First-principles data

atomic Cl adsorbed on β-Si3N4(0001) with 6.0 Si-H and 6.0 NH per nm², coverage 0.67 per nm² by rev-vdW-DF2//r2SCAN+rVV10 (remark: not checked against measurements; the gap nearly closes, so it's sensitive to the cell and method) -> adsorption energy (negative if bound) -1.41 eV, E(adsorbate/surface) − E(surface) − ½E(Cl₂) 0.01 eV
alpha-quartz SiO2 (P3221), Al on Si's site next to As on Si's site, charge 0, atom: O with 1 As at 1.64 Å and 1 Al at 1.81 Å, 1.6 Å from the defect by HSE06 ΔSCF on r2SCAN geometries (remark: such values missed their lab check) -> ΔEB(O 1s) relative to the perfect crystal 0.26 eV
reaction Mo((CH3)3CNH)(NH)* → Mo((CH3)3CNH2)N* on Mo/N-terminated β-Mo2N(001) by harmonic transition-state theory on optB88-vdW//rev-vdW-DF2 (remark: the same calculation in rev-vdW-DF2 missed its lab check on barriers) -> base-10 logarithm of the forward reaction rate constant in s⁻¹ at 200 °C -10.4, base-10 logarithm of the forward reaction rate constant in s⁻¹ at 300 °C -6.2, base-10 logarithm of the forward reaction rate constant in s⁻¹ at 400 °C -3.2, log10 kr (s⁻¹) for the reverse reaction at 300 °C 1.0
diamond cubic Si (Fd3̄m, No. 227), B-Zn pair (B_Si–Zn_Si), charge 0, spin 1/2, about Cs symmetry, nucleus: Si with 4 Si at 2.36 to 2.37 Å, 3.81 Å from the atom with the most spin, mean of 2 alike, the lower in isotropic coupling's size of 2 such by DD-PBE0 on HSE06 geometries (remark: the ground state is unsure; probably depends on the cell's size) -> Voronoi spin population of the atom 0.018 electrons
β-Ga₂O₃:I (C2/m) with [I] = 1.6×10²¹ cm⁻³ (2.78% of the O sites), periodic array of neutral dopants, site beside 3 Ga (1 of them tetrahedral), at the undoped r2SCAN lattice, no spin-orbit coupling by TASK on r2SCAN geometries (remark: the same calculation in HSE06 missed its lab check; forms that distort the whole host were lower) -> m*e,opt 0.490 mₑ, intraband plasma frequency 2.11 eV
amorphous InGaZnO4, O atom (bonded to 2 In and 2 Zn at 1.98 to 2.20 Å), defect-free, quenched sample 4 by r2SCAN with semicore states (remark: such values missed their lab check; a learned potential made the glass) -> NQCC C_Q for ¹⁷O -1.95 MHz
interstitial Mg in amorphous W₂C, relaxed from the largest voids, mean over sites by RPBE on r2SCAN geometries (remark: the same calculation in r2SCAN missed its lab check; a learned potential made the glass; single hops understate the barrier to diffusion) -> min Em (single hop) 2.78 eV, E_sol(TS) of the lowest-barrier hop, ref. bulk Mg 3.72 eV
aqueous cleavage of the Hf-O bond of Hf(OH)3-OY(OH)2(H2O) (a cluster model of doped or mixed HfO2) by HF with H3O⁺, 3 further explicit waters, etchant at 1 mol/L, its parts already together, a path on which the metal first binds the new group by ωB97M-V/C-PCM//B3LYP-D4 (remark: this method missed its lab check; includes the metal's uptake of water; the metal may hold too few waters; forms with a further bridge, which can be much lower, were left out) -> free energy of the product complex with respect to the isolated reactants at 25 °C -232.2 kJ mol⁻¹
junction with 3.4 O atoms per nm² sandwiched between (001)-oriented C54 TiSi₂ electrodes, listed from the bottom up, close-packed rows parallel, with a the shortest axis and c the longest by RPBE (remark: the same calculation in r2SCAN missed its lab check; an idealized interface; the parted faces rebuild) -> separation energy per unit area at the weakest plane 1.98 J/m2
amorphous In-Ga-Zn oxide (In:Ga:Zn = 1:1:2), O atom (bonded to 4 Zn; 3.57 Å from the defect) at an O vacancy holding one H (charge -1; as H on metal; the missing O was bonded to 2 In and 2 Zn; nearest metals In at 1.7 Å, Zn at 1.9 Å, Zn at 2.0 Å, Zn at 2.6 Å and Zn at 3.3 Å) by r2SCAN meta-GGA (remark: not checked against measurements; a learned potential made the glass; it may ionize in a larger cell; metals trap two of the electrons, and in HSE06 such forms are almost never as stable as charge +1; includes a lasting rearrangement of the glass; without the cell's charged background, about 0.2 eV higher per unit of positive charge; with the core hole its sign may differ) -> O 1s BE shift (initial state only) vs. mean O BE of the defect-free film 0.19 eV, change in the atom's initial-state O 1s binding energy on introducing the defect 0.33 eV
gaseous NH, name: imidogen by ωB97X-D3(BJ) -> ZPE 0.204 eV, harmonic frequency 3297 cm⁻¹
dissociation of SiH₂OC(CH₃)(CHC(CH₃)(O))* into acac* and SiH₂* on Si-terminated CoSi₂(111), acac: acetylacetonate by harmonic transition-state theory on optB88-vdW//rev-vdW-DF2 (remark: the same calculation in rev-vdW-DF2 missed its lab check on barriers) -> base-10 logarithm of the forward reaction rate constant in s⁻¹ at 200 °C 5.6, base-10 logarithm of the forward reaction rate constant in s⁻¹ at 300 °C 7.0, base-10 logarithm of the forward reaction rate constant in s⁻¹ at 400 °C 8.0, base-10 logarithm of the per-site reverse rate constant in s⁻¹ at 300 °C and unit coverages 6.1
the reaction Si(CH3)(CHCH2)* → SiCHCH2* + CH3* on Al-terminated θ-CuAl2(001) by optB88-vdW//rev-vdW-DF2 (remark: not checked against measurements) -> ΔEr (each adsorbed species calculated separately) 0.51 eV
the reaction BH* → B* + H* on Mo(110) precovered with 8.0 O per nm², 1.12 nm² cell by r2SCAN+rVV10//rev-vdW-DF2 (remark: not checked against measurements) -> ΔEr (each adsorbed species calculated separately) -0.03 eV
amorphous InGaZnO_x (In/Ga/Zn molar ratio 1/3/6), Zn atom (neighbours O at 1.89, 1.95, 1.97 and 1.99 Å; nearest metal In at 2.88 Å; 6.0 Å from the defect) at an O vacancy holding one H (charge 0; as H on metal; the missing O was bonded to 1 Ga and 3 Zn; nearest metals Zn at 1.5 Å, Ga at 2.1 Å, Zn at 2.6 Å, Zn at 3.1 Å and Ga at 3.2 Å) by HSE06 on r2SCAN geometries (remark: not checked against measurements; a learned potential made the glass; the isotropic part lacks core polarization; this form is never the stable one in HSE06) -> isotropic ⁶⁷Zn hyperfine coupling constant 8.9 MHz, ⁶⁷Zn HFC tensor principal value of least magnitude 8.1 MHz, intermediate-magnitude principal value of the ⁶⁷Zn hyperfine tensor 8.3 MHz, largest-magnitude principal value of the ⁶⁷Zn hyperfine tensor 10.2 MHz
hydroxylated m-ZrO₂(1̄11), bridging OH coverage 4.5 nm⁻², reaction Ru(tmm)(CO)3 → Ru(tmm)(CO)2* + CO (Ru(tmm)(CO)3 = tricarbonyl(trimethylenemethane)ruthenium) at a full inhibitor layer of acetic acid (bound by AcOH + OH* → C2H3O2* + H2O; 4.5 per nm²), 1.33 nm² cell by r2SCAN+rVV10 (remark: not checked against measurements; from a constrained structure, not a true saddle) -> apparent barrier (transition state vs. separated reactants) 2.73 eV, Ea from the adsorbed state 3.49 eV, shift of the transition-state energy by the inhibitor, inhibited less uninhibited surface, each at its best site 2.03 eV
reaction Ti(N(CH3)2)* → Ti(CH3NCH2)* + H* on Si/Ti-terminated Ti5Si3(0001) by r2SCAN+rVV10//rev-vdW-DF2 (remark: the same calculation in rev-vdW-DF2 missed its lab check; run without spin, with rev-vdW-DF2's change with spin added; the program warned about an electronic state) -> transition-state energy relative to the adsorbed reactant 0.02 eV
bare Ru(0001) slab, reaction MoO2Cl2 → MoOCl2* + O* at a full inhibitor layer of 3-hexyne (bound by hexyne → C6H9* + ½ H2; 3.2 per nm²), less one molecule per cell,, 1.57 nm² cell by rev-vdW-DF2//r2SCAN+rVV10 (remark: not checked against measurements; from a constrained structure, not a true saddle) -> apparent barrier (transition state vs. separated reactants) -0.81 eV, shift of the transition-state energy by the inhibitor, inhibited less uninhibited surface, each at its best site 1.71 eV
a Ge dangling bond (backed by two Ge and one O) with P in place of the Ge near the interface of HfO2 on Ge(001), 0.3 Å into the Ge from interface 2, the lower (001) face of Ge against HfO2 by r2SCAN meta-GGA (remark: one site in one model; shallow levels aren't counted) -> q for all EF within the Ge band gap 0.00 e
Ti (P6₃/mmc, No. 194), interstitial B (Bᵢ) diffusion by RPBE on rescaled r2SCAN geometries (remark: the same calculation in r2SCAN missed its lab check on diffusivities) -> classical (001) in-plane migration barrier (no ZPE) 1.22 eV, diffusion barrier in the (001) plane with r2SCAN zero-point correction 1.19 eV
fluorinated (010)-oriented beta-phase Ga₂O₃, fluorine areal density 11.6×10¹⁴ cm⁻², reaction Ga* + F* + HCOOH(g) → Ga(HCOO)* + HF(g) at a top Ga atom (originally bonded to 3 F and 2 O), 1.37 nm² cell by r2SCAN+rVV10 (remark: not checked against measurements; the surface is metastable, as it has a lower form) -> ΔE of ligand uptake -1.06 eV
rearrangement of adsorbed Ta(NH)F₃ to adsorbed Ta(HF)NF₂ on the N-terminated (101̄1) surface of ε-TaN by RPBE//rev-vdW-DF2 (remark: a lower path, on which other bonds change too, may exist; the barrier may be too low, as DFT didn't follow the whole path; a much lower path may exist) -> transition-state energy relative to the adsorbed reactant 2.46 eV
4H-SiC, Ti-vacancy pair (Ti_Si–Va_C), on the hexagonal site of C and the quasi-cubic site of Si, net spin 1 μB at charge +1 and 0 μB at charge 0 by HSE06 + one-dimensional multiphonon theory (remark: the spin is unsure; such values missed their lab check badly, and real capture can be far faster) -> hole-capture cross section of the 0 charge state at 300 K, direct multiphonon process 1.3e-19 cm², hole-capture cross section of the 0 charge state at 150 K, direct multiphonon process 8.1e-20 cm², hole-capture cross section of the 0 charge state at 450 K, direct multiphonon process 2.7e-19 cm², Cp (300 K, direct multiphonon capture, defect charge q = 0 before capture) 1.2e-12 cm³/s, local Arrhenius activation energy of the cross-section for capturing a hole at charge 0, near 300 K 0.04 eV
one Sb atom on a free-standing graphene monolayer with a divacancy and 4 substitutional N at its rim by r2SCAN+rVV10 (remark: this method missed its lab check) -> adsorption energy at the most stable site, relative to the isolated atom (positive = bound) 3.59 eV, ETS (through-sheet penetration, free atom = 0) -0.11 eV, energy at the most stable site relative to bulk Sb -0.80 eV, transition-state energy for passing through the sheet, relative to bulk Sb 2.68 eV, energy at the most stable site relative to an adatom on the pristine sheet -3.42 eV, transition-state energy for passing through the sheet, relative to an adatom on the pristine sheet 0.06 eV
amorphous Al2O3 on bixbyite In2O3(001), mean line of the regular O atoms inside the amorphous Al2O3 in a stack by r2SCAN ΔSCF on HSE06 geometries (remark: one small model of the interface; includes this model's interface dipole) -> core-level O 1s binding energy (from the valence band maximum of bixbyite In2O3, calibrated to one measured line) 528.95 eV
W(NtBu)2(NMe2)2 adsorbed on bare Ge(100), with buckled dimers (p(2×2)), coverage 0.39 per nm², intact by HSE06-D3//r2SCAN+rVV10 (remark: the same calculation in r2SCAN+rVV10 missed its lab check) -> adsorption energy (negative if bound) -2.51 eV
HfN (Fm-3m), Si migration by the vacancy mechanism, on N's site, paired with a vacancy of N by r2SCAN meta-GGA (remark: this method missed its lab check) -> activation energy for diffusion with a frozen-in vacancy concentration 3.29 eV
F* + H₂* → H* + HF* on Ir(211) by r2SCAN+rVV10//rev-vdW-DF2 (remark: not checked against measurements) -> ΔEr (each adsorbed species calculated separately) -0.71 eV
gaseous Pd(hfac)2⁻, doublet, anion of: bis(hexafluoroacetylacetonato)palladium by ωB97X-D3(BJ) -> Hirshfeld charge of the palladium atom 0.52 e, Hirshfeld charge on each hexafluoroacetylacetonato ligand -0.76 e, Hirshfeld atomic spin population of palladium 0.83, Hirshfeld spin population on each hexafluoroacetylacetonato ligand 0.09
gas-phase dissociative ionization e⁻ + GeMe(OH) → GeMe + OH⁺ + 2 e⁻ by r2SCAN-D4//ωB97X-D3(BJ) (remark: not checked against measurements) -> 0 K thermochemical threshold energy 17.32 eV
oxygen interstitial (O_i) in amorphous In-Ga oxide with In:Ga = 1:1, at a site where it rests at charge 0 as a peroxide ion, with O bonded to In at 2.17 Å, In at 2.19 Å, and O bonded to Ga at 1.96 Å, Ga at 2.20 Å, In at 2.29 Å by r2SCAN meta-GGA (remark: a learned potential made the glass; not checked against measurements, and a related check on crystals missed; a single hole may be bound too weakly; one site in one model) -> correlation energy U including structural relaxation -0.65 eV
gaseous SnF4(thf)⁻, doublet, in loosely held pieces, anion of: tetrafluoro(tetrahydrofuran)tin by ωB97X-D3(BJ) -> ZPE 3.417 eV